Simulation summary

compound & case & method & remark & result \\
\hline
Ru(0001) (clean surface) & Cl atom (in AlCl2; bonded to Al, and to Ru of the surface) of reacted AlCl3 (split into AlCl2 (on Ru) and Cl (on Ru)), adsorbed at a surface density of 0.99 × 10¹⁴ per cm² & RPBE ΔSCF on r²SCAN+rVV10 geometries & its lab check passed, but had no case like this; other products may be lower & Cl 2p3/2 core-level binding energy relative to E_F (calibrated against one experimental peak) 198.57 eV \\
hydroxylated α-cristobalite SiO₂(101) (single silanols, 4.9 OH/nm²) & Cl atom (in Cl3H2HfO3Sn; bonded to Hf; accepting an H bond from O; one of 3 alike) of the adsorbed product of the step Sn-O-H* + HfCl4 → Sn-O-HfCl3* + HCl (earlier: SnCl4 binds at O-H and loses Cl as HCl, then H2O replaces the grafted group's Cl with OH, releasing HCl (three times)), adsorbed at a surface density of 0.61 × 10¹⁴ per cm² & HSE06 ΔSCF on r²SCAN+rVV10 geometries & its lab check passed, but had no case like this; the product may have lower forms & Cl 2p3/2 XPS peak position on a binding-energy scale zeroed at the adsorbate-free surface's vacuum level and calibrated with one measured line 204.86 eV \\
HfO₂(1̄11) (monoclinic, clean surface) & Cl atom (bonded to B) of intact adsorbed BCl3, adsorbed at a surface density of 0.76 × 10¹⁴ per cm² & r²SCAN ΔSCF on r²SCAN+rVV10 geometries & its lab check passed, but had no case like this & Cl 2p3/2 XPS peak position on a binding-energy scale zeroed at the adsorbate-free surface's vacuum level and calibrated with one measured line 204.30 eV \\
clean α-Al₂O₃(0001) & Cl atom (bonded to Al of the surface; Cl-surface Al 2.13 Å) of reacted SiH2Cl2 (split into SiH2 (on O) and 2 × Cl (on Al)), adsorbed at a surface density of 0.73 × 10¹⁴ per cm² & PBEsol ΔSCF on r²SCAN+rVV10 geometries & its lab check passed, but had no case like this; other products may be lower & Cl 2p3/2 XPS peak position on a binding-energy scale zeroed at the adsorbate-free surface's vacuum level and calibrated with one measured line 202.91 eV \\
pristine RuAl(110) & Cl atom (bonded to Mo, and to Ru of the surface; one of 4 alike) of intact adsorbed MoCl5, adsorbed at a surface density of 1.00 × 10¹⁴ per cm² & r²SCAN ΔSCF on r²SCAN+rVV10 geometries & its lab check passed, but had no case like this; at best metastable, as a reacted form is lower & Cl 2p3/2 core-level binding energy relative to E_F (calibrated against one experimental peak) 198.24 eV \\
Si(100)-(2×1), with one OH and one H on each dimer, and every OH on the same side of the row & Cl atom (in Cl2Hf; bonded to Hf; one of 2 alike) of the adsorbed product of the step O-H* + O-HfCl3* → (O)2HfCl2* + HCl (earlier: HfCl4 binds at O-H and loses Cl as HCl), coverage 0.85 per nm² & PBEsol ΔSCF on r²SCAN+rVV10 geometries & its lab check passed, but had no case like this; the product may have lower forms & Cl 2p3/2 XPS peak position on a binding-energy scale zeroed at the adsorbate-free surface's vacuum level and calibrated with one measured line 204.00 eV \\
W(110) (clean surface) & Cl atom (bonded to Si, and to W of the surface) of intact adsorbed SiMe3Cl, adsorbed at a surface density of 0.88 × 10¹⁴ per cm² & RPBE ΔSCF on r²SCAN+rVV10 geometries & its lab check passed, but had no case like this; at best metastable, as a reacted form is lower & Cl 2p3/2 core-level binding energy relative to E_F (calibrated against one experimental peak) 199.94 eV \\
(0001)-oriented β-Si₃N₄ with surface concentrations of 6.0 × 10¹⁴ NH₂/cm² and 6.0 × 10¹⁴ NH/cm² & Cl atom (in Cl4H2NSi2; bonded to Si; Cl-Si 2.05 Å; one of 3 alike) of the adsorbed product of the step N-Si(SiCl3)Cl2* + NH3 → N-Si(SiCl3)Cl(NH2)* + HCl (earlier: Si2Cl6 binds at N-H and loses Cl as HCl; SiCl3 = trichlorosilyl), adsorbed at a surface density of 0.67 × 10¹⁴ per cm² & r²SCAN ΔSCF on r²SCAN+rVV10 geometries & its lab check passed, but had no case like this; the product may have lower forms & Cl 2p3/2 XPS peak position on a binding-energy scale zeroed at the adsorbate-free surface's vacuum level and calibrated with one measured line 204.32 eV \\
CoSi₂(111) (bare, Si-Co-Si termination) & Cl atom (in CH3AlCl; bonded to Al, and to Si of the surface) of reacted AlMe2Cl (split into CH3AlCl (on Co and Si) and CH3 (on Si)), adsorbed at a surface density of 0.91 × 10¹⁴ per cm² & r²SCAN ΔSCF on r²SCAN+rVV10 geometries & its lab check passed, but had no case like this; other products may be lower & Cl 2p3/2 core-level binding energy relative to E_F (calibrated against one experimental peak) 199.07 eV \\
clean amorphous InGaZnO₄ surface & Cl atom (bonded to Hf, and to Ga of the surface) of intact adsorbed HfCl4, adsorbed at a surface density of 0.86 × 10¹⁴ per cm² & HSE06 ΔSCF on r²SCAN+rVV10 geometries & its lab check passed, but had no case like this; one small patch, and a learned potential made the glass & Cl 2p3/2 XPS peak position on a binding-energy scale zeroed at the adsorbate-free surface's vacuum level and calibrated with one measured line 204.79 eV \\
bare wurtzite ZnO(10-10) & Cl atom (bonded to 3 Zn of the surface) of the adsorbed product of the step MoO2Cl* → MoO2* + Cl* (earlier: MoO2Cl2 dissociates at its bond to Cl), coverage 0.75 per nm² & r²SCAN ΔSCF on r²SCAN+rVV10 geometries & its lab check passed, but had no case like this; the product may have lower forms & Cl 2p3/2 XPS peak position on a binding-energy scale zeroed at the adsorbate-free surface's vacuum level and calibrated with one measured line 204.47 eV \\
bare Cu(111) & Cl atom (bonded to 3 Cu of the surface) of reacted ClF (split into F (on Cu) and Cl (on Cu)), coverage 1.14 per nm² & r²SCAN ΔSCF on r²SCAN+rVV10 geometries & its lab check passed, but had no case like this; other products may be lower & Cl 2p3/2 core-level binding energy relative to E_F (calibrated against one experimental peak) 198.30 eV \\